[DFT (PBEsol)] orthorhombic TiW3 (space group Immm): resistivity ρ at 300 K = 9.8 uOhm cm
[r2SCAN meta-GGA] orthorhombic V3WSi2 (space group Fmm2), at the lattice parameters of Ta3WSi2 (remark: doubtful): resistivity ρ at 300 K = 146.3 uOhm cm
[r2SCAN meta-GGA] tetragonal RhAl (space group P4/mmm): resistivity ρ at 300 K = 4.1 uOhm cm
[r2SCAN meta-GGA] cubic Mo (space group Im-3m), under uniaxial strain of +0.5% in the [110] direction: resistivity ρ at 300 K = 5.4 uOhm cm [observed: unstrained Mo (Im-3m): resistivity 5 μΩ cm (bulk)]